Relaxed structures from a DFT study of Zn on Ga's site in GaSb (F-43m)

They can include metastable forms and reference structures, such as a clean host or a free molecule. Learned potentials proposed many of the starting structures, and made any amorphous part.

A periodic cell (Ga127Sb128Zn, charge -1), relaxed in HSE06:
256
Lattice="-12.2812 12.2812 12.2812 12.2812 -12.2812 12.2812 12.2812 12.2812 -12.2812" pbc="T T T"
Sb 10.747 10.744 -10.744
Ga 9.211 9.208 -9.207
Sb 10.746 7.676 -7.67
Sb 7.677 10.745 -7.672
Ga 9.207 6.137 -6.139
Ga 15.342 6.149 -6.13
Ga 12.281 9.211 -6.127
Ga 9.219 12.272 -6.13
Ga 6.144 15.347 -6.137
Sb 16.882 4.609 -4.602
Sb 7.67 7.676 -4.611
Sb 13.813 7.678 -4.589
Sb 4.609 10.745 -4.603
Sb 10.748 10.743 -4.589
Sb 7.679 13.812 -4.602
Sb 4.607 16.884 -4.604
Ga 9.207 3.072 -3.074
Ga 15.342 3.081 -3.062
Ga 6.142 6.137 -3.074
Ga 18.41 6.149 -3.061
Ga 12.249 6.151 -3.059
Ga 3.074 9.209 -3.07
Ga 9.221 9.179 -3.06
Ga 6.151 12.272 -3.062
Ga 3.073 15.348 -3.068
Ga 9.219 15.341 -3.062
Sb 10.746 1.54 -1.535
Sb 16.884 1.539 -1.534
Sb 1.536 4.605 -1.536
Sb 7.67 4.6 -1.534
Sb 13.813 4.621 -1.533
Sb 19.952 4.607 -1.534
Sb 4.61 7.676 -1.535
Sb 10.761 7.692 -1.519
Sb 16.869 7.678 -1.533
Sb 1.537 10.744 -1.534
Sb 7.692 10.743 -1.533
Sb 13.8 10.73 -1.519
Sb 4.609 13.814 -1.535
Sb 10.748 13.8 -1.533
Sb 1.535 16.886 -1.536
Sb 7.677 16.883 -1.534
Ga 9.211 0.003 -0.002
Ga 15.35 0.004 0.002
Ga 21.494 -0.003 0.001
Ga 0 3.07 0
Ga 6.137 3.067 -0.005
Ga 12.28 3.084 0
Ga 18.424 3.067 0.004
Ga 3.074 6.141 -0.002
Ga 9.221 6.151 -0.032
Ga 15.34 6.151 0.032
Ga -0.001 9.211 0
Ga 6.154 9.211 0
Zn 12.28 9.211 0
Ga 3.074 12.28 0.002
Ga 9.221 12.27 0.032
Ga -0.001 15.351 0
Ga 6.137 15.354 0.004
Ga 3.067 18.424 0.001
Ga -0.001 21.492 0
Sb 4.605 -1.535 1.536
Sb 10.747 -1.533 1.534
Sb 16.886 -1.535 1.535
Sb 1.535 1.535 1.536
Sb 7.677 1.539 1.534
Sb 13.815 1.54 1.534
Sb 19.96 1.531 1.536
Sb -1.536 4.605 1.535
Sb 4.609 4.607 1.534
Sb 10.748 4.622 1.533
Sb 16.891 4.6 1.534
Sb 1.537 7.677 1.534
Sb 7.691 7.678 1.533
Sb 13.8 7.691 1.519
Sb 4.611 10.745 1.534
Sb 10.761 10.73 1.519
Sb 1.535 13.816 1.535
Sb 7.67 13.821 1.534
Sb -1.536 16.886 1.536
Sb 4.601 16.89 1.536
Sb 1.533 19.958 1.537
Ga 3.069 -3.068 3.074
Ga 9.213 -3.07 3.068
Ga 0.002 -0.001 3.074
Ga 6.143 0.003 3.068
Ga 12.283 0.003 3.069
Ga 18.424 -0.003 3.073
Ga -3.068 3.067 3.073
Ga 3.073 3.073 3.068
Ga 9.219 3.08 3.061
Ga 15.354 3.072 3.073
Ga 0.001 6.143 3.068
Ga 6.15 6.149 3.061
Ga 18.419 6.137 3.073
Ga 12.312 6.151 3.059
Ga 3.074 9.213 3.069
Ga 9.221 9.242 3.059
Ga 15.34 9.179 3.059
Ga -0.001 12.278 3.068
Ga 6.141 12.284 3.073
Ga 12.249 12.27 3.06
Ga 9.207 15.35 3.073
Ga 3.067 15.354 3.073
Ga -0.003 18.422 3.074
Sb 4.602 -4.605 4.609
Sb 10.745 -4.606 4.605
Sb 1.534 -1.536 4.611
Sb 7.679 -1.535 4.602
Sb 13.816 -1.535 4.605
Sb -1.535 1.533 4.609
Sb 4.607 1.537 4.603
Sb 10.746 1.538 4.603
Sb 16.888 1.533 4.607
Sb -4.604 4.603 4.607
Sb 1.536 4.609 4.602
Sb 7.679 4.609 4.602
Sb 13.815 4.6 4.61
Sb -1.536 7.675 4.605
Sb 4.609 7.676 4.603
Sb 10.748 7.678 4.589
Sb 1.535 10.746 4.605
Sb 7.67 10.745 4.611
Sb 13.813 10.743 4.589
Sb -1.537 13.812 4.601
Sb 4.603 13.818 4.607
Sb 1.534 16.889 4.609
Ga 9.207 -6.138 6.144
Ga 6.142 -3.066 6.138
Ga 12.281 -3.071 6.14
Ga 18.418 -3.075 6.138
Ga 3.073 0.003 6.142
Ga 9.213 0.003 6.138
Ga 15.354 -0.003 6.143
Ga 0.004 3.073 6.138
Ga 6.144 3.074 6.136
Ga 12.285 3.067 6.143
Ga -3.068 6.137 6.143
Ga 3.073 6.143 6.137
Ga 9.219 6.149 6.13
Ga 15.354 6.137 6.139
Ga -6.138 9.206 6.143
Ga 0 9.211 6.14
Ga 6.137 9.215 6.143
Ga 12.28 9.211 6.127
Ga -3.074 12.278 6.137
Ga 3.067 12.284 6.143
Ga 9.207 12.284 6.139
Ga -0.005 15.349 6.138
Ga 6.136 15.356 6.145
Sb 10.744 -7.672 7.679
Sb 7.671 -4.605 7.678
Sb 13.817 -4.606 7.676
Sb 4.61 -1.536 7.671
Sb 10.745 -1.535 7.676
Sb 1.534 1.54 7.671
Sb 7.677 1.537 7.674
Sb 13.817 1.531 7.679
Sb -1.535 4.601 7.678
Sb 4.607 4.607 7.674
Sb 10.746 4.607 7.672
Sb -4.602 7.674 7.679
Sb 1.535 7.675 7.676
Sb 7.677 7.676 7.672
Sb 13.815 7.676 7.67
Sb -1.536 10.746 7.676
Sb 4.601 10.747 7.679
Sb 10.746 10.745 7.67
Sb -4.608 13.814 7.674
Sb 1.533 13.82 7.678
Sb 7.673 13.818 7.678
Sb -1.535 16.881 7.67
Ga 9.207 -9.208 9.213
Ga 12.28 -6.138 9.213
Ga 9.206 -3.068 9.212
Ga 3.059 -3.039 9.222
Ga 0.031 -0.011 9.222
Ga 6.138 0.003 9.208
Ga 12.282 -0.003 9.213
Ga 3.073 3.068 9.208
Ga 9.213 3.073 9.207
Ga -6.138 6.137 9.213
Ga 0.002 6.136 9.212
Ga 6.143 6.143 9.207
Ga 12.283 6.141 9.207
Ga -3.068 9.209 9.213
Ga 3.067 9.212 9.213
Ga 9.211 9.213 9.207
Ga 15.35 9.208 9.207
Ga -6.144 12.278 9.207
Ga -0.003 12.285 9.212
Ga 6.137 12.284 9.213
Ga 12.278 12.28 9.207
Sb 10.745 -10.746 10.745
Sb 10.743 -4.604 10.747
Sb 7.67 -1.536 10.747
Sb 4.61 1.54 10.747
Sb 10.745 1.535 10.745
Sb 1.534 4.599 10.747
Sb 7.679 4.609 10.745
Sb -7.676 7.675 10.745
Sb -1.534 7.673 10.747
Sb 4.605 7.675 10.746
Sb 10.747 7.677 10.744
Sb -4.606 10.746 10.745
Sb 1.533 10.748 10.747
Sb 7.675 10.746 10.745
Sb 13.814 10.744 10.743
Sb -7.68 13.812 10.745
Ga 3.059 -0.011 12.249
Ga 9.207 -6.14 12.283
Ga 6.126 -3.071 12.281
Ga 9.207 -0.001 12.279
Ga -0.001 3.056 12.281
Ga 6.143 3.073 12.277
Ga -3.07 6.137 12.283
Ga 3.069 6.136 12.279
Ga 9.213 6.143 12.28
Ga -6.141 9.21 12.281
Ga -0.001 9.21 12.281
Ga 6.14 9.211 12.281
Ga -9.214 12.278 12.28
Sb 7.67 -4.605 13.815
Sb 4.588 -1.538 13.814
Sb 10.743 -1.537 13.815
Sb 1.532 1.519 13.814
Sb 7.671 1.533 13.815
Sb -1.535 4.6 13.816
Sb 4.603 4.601 13.815
Sb -4.606 7.675 13.816
Sb 1.533 7.673 13.815
Sb 7.675 7.675 13.817
Ga 6.129 -0.009 15.342
Ga 3.061 3.059 15.343
Ga 9.207 3.067 15.349
Ga 6.137 6.137 15.349
Ga 3.067 9.21 15.349
Ga 9.207 -3.073 15.35
Ga -6.144 6.143 15.354
Ga -0.003 6.137 15.351
Sb 4.61 -4.605 16.892
Sb 7.671 -1.536 16.884
Sb -1.535 1.54 16.892
Sb 4.601 1.531 16.883
Sb -4.608 4.607 16.888
Sb 1.534 4.601 16.884
Sb 7.673 4.603 16.884
Sb 4.601 7.674 16.883
Ga 3.061 -0.009 18.411
Ga -0.005 3.073 18.424
Ga 6.136 3.066 18.417
Ga 3.068 6.137 18.419
Sb 4.603 -1.536 19.953
Sb 1.534 1.533 19.953
Sb 4.603 4.603 19.955
Ga 3.067 3.067 21.489

A periodic cell (Ga127Sb128Zn, charge -1), relaxed in DD-r2SCAN (6.5% exact exchange):
256
Lattice="-12.2437 12.2437 12.2437 12.2437 -12.2437 12.2437 12.2437 12.2437 -12.2437" pbc="T T T"
Sb 10.714 10.712 -10.711
Ga 9.183 9.181 -9.179
Sb 10.713 7.653 -7.646
Sb 7.654 10.712 -7.648
Ga 9.179 6.119 -6.119
Ga 15.295 6.13 -6.111
Ga 12.243 9.183 -6.108
Ga 9.191 12.235 -6.111
Ga 6.125 15.3 -6.117
Sb 16.831 4.595 -4.587
Sb 7.647 7.653 -4.595
Sb 13.771 7.655 -4.575
Sb 4.595 10.712 -4.589
Sb 10.715 10.711 -4.575
Sb 7.655 13.77 -4.587
Sb 4.593 16.833 -4.589
Ga 9.179 3.063 -3.064
Ga 15.295 3.071 -3.052
Ga 6.123 6.119 -3.064
Ga 18.354 6.131 -3.052
Ga 3.064 9.181 -3.06
Ga 6.132 12.235 -3.052
Ga 3.063 15.302 -3.058
Ga 9.191 15.294 -3.052
Ga 12.212 6.134 -3.049
Ga 9.194 9.151 -3.049
Sb 10.713 1.536 -1.529
Sb 16.832 1.534 -1.529
Sb 1.53 4.591 -1.53
Sb 7.648 4.587 -1.529
Sb 13.771 4.608 -1.528
Sb 19.891 4.594 -1.529
Sb 4.596 7.653 -1.529
Sb 10.732 7.672 -1.51
Sb 16.818 7.655 -1.528
Sb 1.532 10.712 -1.529
Sb 7.668 10.711 -1.528
Sb 13.754 10.693 -1.51
Sb 4.595 13.772 -1.529
Sb 10.715 13.758 -1.528
Sb 1.53 16.835 -1.531
Sb 7.654 16.831 -1.529
Ga 9.183 0.004 -0.002
Ga 15.303 0.004 0.003
Ga 21.428 -0.002 0.001
Ga -0.001 3.061 0
Ga 6.119 3.059 -0.004
Ga 12.243 3.075 0
Ga 18.367 3.059 0.005
Ga 3.064 6.123 -0.002
Ga 9.194 6.134 -0.031
Ga 15.292 6.134 0.032
Ga -0.001 9.183 0
Ga 6.135 9.183 0
Zn 12.243 9.183 0
Ga 3.064 12.243 0.002
Ga 9.194 12.232 0.032
Ga -0.001 15.305 0
Ga 6.119 15.307 0.005
Ga 3.058 18.368 0.001
Ga -0.001 21.426 0
Sb 4.591 -1.53 1.532
Sb 10.714 -1.528 1.529
Sb 16.834 -1.53 1.531
Sb 1.53 1.53 1.532
Sb 7.654 1.534 1.53
Sb 13.773 1.536 1.53
Sb 19.899 1.527 1.532
Sb -1.532 4.591 1.531
Sb 4.595 4.594 1.53
Sb 10.715 4.608 1.528
Sb 16.839 4.587 1.53
Sb 1.532 7.654 1.53
Sb 7.668 7.655 1.528
Sb 13.754 7.672 1.511
Sb 4.596 10.712 1.53
Sb 10.732 10.693 1.511
Sb 1.531 13.774 1.531
Sb 7.648 13.778 1.53
Sb -1.531 16.835 1.532
Sb 4.587 16.838 1.532
Sb 1.528 19.897 1.533
Ga 12.274 6.134 3.049
Ga 9.194 9.214 3.049
Ga 15.292 9.151 3.049
Ga 12.212 12.232 3.049
Ga 3.059 -3.059 3.065
Ga 9.184 -3.06 3.059
Ga 0.001 -0.001 3.065
Ga 6.124 0.003 3.059
Ga 12.245 0.004 3.06
Ga 18.368 -0.002 3.065
Ga -3.059 3.058 3.065
Ga 3.063 3.064 3.059
Ga 9.191 3.071 3.053
Ga 15.307 3.063 3.064
Ga 0 6.124 3.059
Ga 6.132 6.131 3.053
Ga 18.363 6.119 3.064
Ga 3.064 9.185 3.06
Ga -0.002 12.241 3.059
Ga 6.123 12.247 3.064
Ga 3.058 15.307 3.065
Ga 9.179 15.303 3.064
Ga -0.003 18.366 3.065
Sb 4.589 -4.591 4.596
Sb 10.712 -4.592 4.592
Sb 1.529 -1.531 4.597
Sb 7.655 -1.529 4.588
Sb 13.774 -1.53 4.592
Sb -1.53 1.528 4.596
Sb 4.593 1.532 4.59
Sb 10.713 1.534 4.59
Sb 16.836 1.529 4.594
Sb -4.59 4.59 4.594
Sb 1.531 4.595 4.588
Sb 7.655 4.595 4.588
Sb 13.772 4.587 4.596
Sb -1.532 7.652 4.592
Sb 4.595 7.653 4.59
Sb 10.715 7.655 4.575
Sb 1.53 10.714 4.592
Sb 7.648 10.712 4.596
Sb 13.771 10.711 4.575
Sb -1.532 13.771 4.588
Sb 4.589 13.776 4.594
Sb 1.529 16.837 4.596
Ga 9.179 -6.12 6.125
Ga 6.124 -3.056 6.12
Ga 12.243 -3.061 6.122
Ga 18.362 -3.066 6.12
Ga 3.063 0.003 6.124
Ga 9.184 0.003 6.119
Ga 15.307 -0.002 6.125
Ga 0.004 3.063 6.12
Ga 6.125 3.065 6.118
Ga 12.248 3.059 6.125
Ga -3.059 6.119 6.125
Ga 3.063 6.124 6.119
Ga 9.191 6.131 6.112
Ga 15.307 6.119 6.12
Ga -6.12 9.178 6.125
Ga -0.001 9.183 6.122
Ga 6.119 9.188 6.125
Ga 12.243 9.183 6.109
Ga -3.065 12.241 6.119
Ga 3.058 12.247 6.125
Ga 9.179 12.247 6.12
Ga -0.005 15.302 6.12
Ga 6.117 15.309 6.126
Sb 4.595 -1.532 7.649
Sb 1.529 1.535 7.649
Sb 10.713 4.594 7.649
Sb 7.654 7.653 7.649
Sb 13.773 7.653 7.647
Sb 10.713 10.712 7.647
Sb -1.53 16.831 7.649
Sb 10.711 -7.649 7.656
Sb 7.648 -4.591 7.655
Sb 13.774 -4.592 7.653
Sb 10.712 -1.53 7.653
Sb 7.653 1.532 7.651
Sb 13.775 1.527 7.656
Sb -1.53 4.587 7.655
Sb 4.592 4.593 7.651
Sb -4.589 7.651 7.656
Sb 1.53 7.652 7.653
Sb -1.531 10.714 7.653
Sb 4.587 10.714 7.656
Sb -4.594 13.772 7.651
Sb 1.529 13.778 7.655
Sb 7.65 13.776 7.654
Ga 9.179 -9.18 9.186
Ga 12.242 -6.12 9.185
Ga 9.178 -3.059 9.184
Ga 3.048 -3.03 9.195
Ga 0.031 -0.012 9.195
Ga 6.119 0.003 9.18
Ga 12.244 -0.002 9.185
Ga 3.063 3.059 9.18
Ga 9.184 3.064 9.18
Ga -6.12 6.119 9.186
Ga 0.001 6.118 9.184
Ga 6.124 6.124 9.18
Ga 12.245 6.123 9.179
Ga -3.059 9.182 9.185
Ga 3.058 9.184 9.185
Ga 9.183 9.185 9.179
Ga 15.303 9.181 9.179
Ga -6.125 12.241 9.18
Ga -0.003 12.247 9.184
Ga 6.118 12.247 9.186
Ga 12.241 12.243 9.179
Sb 10.712 -10.713 10.713
Sb 10.71 -4.59 10.715
Sb 7.646 -1.531 10.714
Sb 4.595 1.535 10.715
Sb 10.712 1.53 10.713
Sb 1.529 4.586 10.714
Sb 7.655 4.595 10.712
Sb -7.653 7.652 10.713
Sb -1.53 7.65 10.715
Sb 4.591 7.652 10.713
Sb 10.714 7.654 10.711
Sb -4.592 10.714 10.713
Sb 1.528 10.715 10.715
Sb 7.652 10.713 10.713
Sb 13.772 10.712 10.711
Sb -7.656 13.771 10.713
Ga 9.178 -6.121 12.246
Ga 6.108 -3.061 12.244
Ga 3.048 -0.012 12.213
Ga 9.178 -0.001 12.242
Ga -0.001 3.047 12.244
Ga 6.123 3.063 12.239
Ga -3.061 6.118 12.246
Ga 3.059 6.118 12.242
Ga 9.184 6.124 12.243
Ga -6.122 9.183 12.244
Ga -0.001 9.183 12.244
Ga 6.121 9.183 12.244
Ga -9.186 12.241 12.243
Sb 7.646 -4.591 13.774
Sb 4.574 -1.533 13.772
Sb 10.71 -1.532 13.773
Sb 1.527 1.514 13.772
Sb 7.648 1.528 13.774
Sb -1.53 4.586 13.774
Sb 4.589 4.587 13.774
Sb -4.592 7.652 13.775
Sb 1.528 7.65 13.773
Sb 7.652 7.652 13.775
Ga 9.178 -3.063 15.304
Ga 6.111 -0.009 15.296
Ga 3.051 3.05 15.296
Ga 9.179 3.058 15.303
Ga -6.125 6.124 15.308
Ga -0.003 6.118 15.304
Ga 6.118 6.119 15.303
Ga 3.058 9.182 15.303
Sb 4.595 -4.59 16.84
Sb 7.648 -1.531 16.833
Sb -1.53 1.534 16.84
Sb 4.587 1.527 16.832
Sb -4.594 4.593 16.837
Sb 1.529 4.587 16.833
Sb 7.65 4.59 16.834
Sb 4.587 7.651 16.832
Ga 3.051 -0.009 18.355
Ga -0.006 3.063 18.368
Ga 6.117 3.057 18.362
Ga 3.058 6.119 18.363
Sb 4.589 -1.531 19.893
Sb 1.529 1.528 19.893
Sb 4.589 4.59 19.895
Ga 3.058 3.058 21.424

A periodic cell (Ga127Sb128Zn, charge -1), relaxed in r2SCAN:
256
Lattice="-12.2643 12.2643 12.2643 12.2643 -12.2643 12.2643 12.2643 12.2643 -12.2643" pbc="T T T"
Sb 10.732 10.73 -10.729
Ga 9.199 9.197 -9.194
Sb 10.731 7.666 -7.659
Sb 7.667 10.731 -7.661
Ga 9.195 6.13 -6.13
Ga 15.32 6.141 -6.121
Ga 12.263 9.199 -6.118
Ga 9.206 12.256 -6.121
Ga 6.136 15.327 -6.128
Sb 16.859 4.603 -4.595
Sb 7.661 7.667 -4.602
Sb 13.794 7.668 -4.582
Sb 4.603 10.731 -4.597
Sb 10.733 10.729 -4.582
Sb 7.668 13.794 -4.595
Sb 4.6 16.862 -4.597
Ga 9.195 3.068 -3.069
Ga 15.32 3.077 -3.057
Ga 6.134 6.129 -3.069
Ga 12.232 6.145 -3.053
Ga 18.385 6.141 -3.057
Ga 3.07 9.196 -3.065
Ga 9.21 9.167 -3.053
Ga 6.142 12.256 -3.057
Ga 3.068 15.328 -3.063
Sb 10.731 1.538 -1.532
Sb 16.86 1.537 -1.532
Sb 1.534 4.599 -1.533
Sb 7.661 4.595 -1.532
Sb 13.793 4.616 -1.53
Sb 19.925 4.601 -1.532
Sb 4.605 7.666 -1.532
Sb 10.752 7.687 -1.511
Sb 16.846 7.668 -1.53
Sb 1.535 10.73 -1.531
Sb 7.681 10.729 -1.53
Sb 13.775 10.71 -1.511
Sb 4.602 13.796 -1.532
Sb 10.733 13.781 -1.53
Sb 1.532 16.864 -1.533
Ga 9.198 0.003 -0.002
Ga 15.329 0.004 0.002
Ga 21.464 -0.002 0.001
Ga 0 3.066 0
Ga 6.13 3.064 -0.005
Ga 12.263 3.079 0
Ga 18.398 3.064 0.005
Ga 3.07 6.133 -0.002
Ga 9.21 6.144 -0.031
Ga 15.317 6.144 0.032
Ga 0 9.198 0
Ga 6.146 9.198 0.001
Zn 12.263 9.198 0
Ga 3.069 12.263 0.002
Ga 9.21 12.252 0.032
Ga -0.001 15.33 0
Ga 6.129 15.333 0.006
Ga 3.063 18.399 0.001
Ga -0.001 21.463 0
Sb 4.598 -1.533 1.534
Sb 10.732 -1.531 1.532
Sb 16.863 -1.532 1.534
Sb 1.533 1.533 1.534
Sb 7.667 1.536 1.533
Sb 13.796 1.539 1.533
Sb 19.932 1.53 1.534
Sb -1.534 4.599 1.533
Sb 4.603 4.601 1.532
Sb 10.733 4.615 1.531
Sb 16.866 4.595 1.532
Sb 1.535 7.666 1.532
Sb 7.681 7.668 1.531
Sb 13.774 7.687 1.512
Sb 4.604 10.73 1.533
Sb 10.752 10.71 1.512
Sb 1.533 13.797 1.534
Sb 7.661 13.801 1.532
Sb -1.534 16.864 1.534
Sb 4.595 16.867 1.535
Sb 1.531 19.931 1.536
Ga 3.064 -3.064 3.071
Ga 9.2 -3.065 3.064
Ga 15.328 -3.067 3.064
Ga 0.001 -0.001 3.07
Ga 6.134 0.003 3.064
Ga 12.266 0.004 3.066
Ga 18.399 -0.002 3.069
Ga -3.064 3.063 3.069
Ga 3.069 3.069 3.064
Ga 9.206 3.076 3.058
Ga 15.332 3.068 3.069
Ga 0.001 6.134 3.064
Ga 6.142 6.141 3.058
Ga 12.295 6.144 3.054
Ga 18.393 6.129 3.069
Ga 3.07 9.2 3.065
Ga 9.21 9.23 3.054
Ga 15.317 9.166 3.054
Ga -0.002 12.262 3.064
Ga 6.134 12.267 3.069
Ga 12.232 12.252 3.054
Ga 3.063 15.333 3.07
Ga 9.195 15.329 3.07
Ga -0.003 18.398 3.07
Sb 4.596 -4.598 4.604
Sb 10.73 -4.6 4.6
Sb 1.531 -1.533 4.606
Sb 7.668 -1.532 4.596
Sb 13.797 -1.532 4.599
Sb -1.533 1.531 4.603
Sb 4.6 1.534 4.598
Sb 10.731 1.537 4.598
Sb 16.864 1.532 4.601
Sb -4.598 4.597 4.601
Sb 1.534 4.602 4.596
Sb 7.668 4.602 4.596
Sb 13.795 4.595 4.603
Sb -1.534 7.664 4.599
Sb 4.603 7.666 4.597
Sb 10.733 7.668 4.583
Sb 1.533 10.731 4.599
Sb 7.661 10.73 4.603
Sb 13.794 10.729 4.583
Sb -1.535 13.794 4.596
Sb 4.597 13.799 4.601
Sb 1.531 16.866 4.603
Ga 9.194 -6.13 6.135
Ga 6.133 -3.061 6.131
Ga 12.264 -3.066 6.133
Ga 18.394 -3.07 6.13
Ga 3.068 0.003 6.135
Ga 9.2 0.003 6.13
Ga 15.333 -0.002 6.135
Ga 0.004 3.068 6.131
Ga 6.136 3.07 6.129
Ga 12.268 3.064 6.135
Ga -3.064 6.129 6.135
Ga 3.069 6.134 6.13
Ga 9.206 6.141 6.122
Ga 15.332 6.129 6.13
Ga -6.131 9.193 6.134
Ga -0.001 9.198 6.132
Ga 6.129 9.203 6.135
Ga 12.263 9.198 6.119
Ga -3.07 12.261 6.129
Ga 3.063 12.267 6.135
Ga 9.195 12.267 6.13
Ga -0.006 15.328 6.13
Ga 6.127 15.335 6.137
Sb 10.73 -7.662 7.669
Sb 7.66 -4.598 7.668
Sb 13.798 -4.599 7.666
Sb 4.602 -1.534 7.662
Sb 10.73 -1.533 7.666
Sb 1.531 1.537 7.662
Sb 7.666 1.534 7.664
Sb 13.798 1.53 7.669
Sb -1.533 4.595 7.668
Sb 4.6 4.6 7.664
Sb 10.731 4.601 7.662
Sb -4.597 7.664 7.669
Sb 1.533 7.664 7.666
Sb 7.667 7.666 7.662
Sb 13.796 7.666 7.66
Sb -1.534 10.731 7.666
Sb 4.595 10.732 7.669
Sb 10.731 10.731 7.66
Sb -4.601 13.795 7.664
Sb 1.531 13.801 7.668
Sb 7.663 13.799 7.667
Sb -1.533 16.86 7.662
Ga 9.195 -9.195 9.201
Ga 12.263 -6.13 9.201
Ga 9.194 -3.064 9.2
Ga 3.052 -3.035 9.211
Ga 0.03 -0.012 9.212
Ga 6.129 0.003 9.196
Ga 12.265 -0.003 9.201
Ga -3.058 3.056 9.208
Ga 3.068 3.064 9.196
Ga 9.2 3.069 9.196
Ga -6.13 6.129 9.201
Ga 0.001 6.128 9.2
Ga 6.134 6.134 9.196
Ga 12.266 6.133 9.195
Ga -3.065 9.197 9.201
Ga 3.063 9.199 9.201
Ga 9.199 9.2 9.195
Ga 15.329 9.196 9.194
Ga -6.135 12.262 9.195
Ga -0.003 12.268 9.199
Ga 6.129 12.268 9.201
Ga 12.262 12.263 9.194
Sb 10.731 -10.731 10.73
Sb 10.729 -4.598 10.733
Sb 7.659 -1.534 10.733
Sb 4.602 1.537 10.733
Sb 10.73 1.532 10.732
Sb -4.598 4.595 10.733
Sb 1.532 4.593 10.733
Sb 7.668 4.602 10.731
Sb -7.666 7.665 10.731
Sb -1.532 7.663 10.733
Sb 4.599 7.665 10.732
Sb 10.732 7.667 10.729
Sb -4.6 10.732 10.731
Sb 1.531 10.733 10.733
Sb 7.665 10.732 10.731
Sb 13.795 10.73 10.729
Sb -7.669 13.794 10.73
Ga 3.053 -0.013 12.234
Ga 9.194 -6.131 12.266
Ga 6.117 -3.067 12.265
Ga 9.194 -0.002 12.263
Ga -0.001 3.053 12.265
Ga 6.134 3.068 12.26
Ga -3.066 6.128 12.267
Ga 3.065 6.129 12.263
Ga 9.2 6.135 12.264
Ga -6.133 9.198 12.265
Ga -0.001 9.198 12.265
Ga 6.132 9.199 12.265
Ga -9.201 12.262 12.263
Sb 7.659 -4.599 13.797
Sb 4.582 -1.536 13.795
Sb 10.729 -1.535 13.796
Sb 1.53 1.517 13.796
Sb 7.661 1.531 13.797
Sb -1.533 4.594 13.797
Sb 4.597 4.595 13.797
Sb -4.6 7.664 13.798
Sb 1.531 7.663 13.797
Sb 7.665 7.665 13.799
Ga 9.194 -3.069 15.33
Ga 6.121 -0.009 15.322
Ga 3.057 3.056 15.322
Ga 9.195 3.063 15.328
Ga -6.136 6.135 15.334
Ga -0.002 6.129 15.33
Ga 6.129 6.129 15.328
Sb 4.602 -4.598 16.867
Sb 7.661 -1.535 16.861
Sb -1.532 1.537 16.868
Sb 4.595 1.529 16.86
Sb -4.602 4.601 16.866
Sb 1.532 4.595 16.862
Sb 7.663 4.598 16.862
Sb 4.596 7.665 16.861
Ga 3.057 -0.009 18.386
Ga -0.005 3.068 18.399
Ga 6.128 3.062 18.392
Ga 3.064 6.129 18.394
Sb 4.596 -1.534 19.926
Sb 1.532 1.531 19.926
Sb 4.597 4.597 19.928
Ga 3.064 3.063 21.459
